CaHOF (space group R3m), -0.8% biaxial strain in the (0001) plane | SevenNet-l3i5 (machine-learned potential) | lowest optical-branch frequency at the BZ center (negative for an imaginary mode): 230.0 cm-1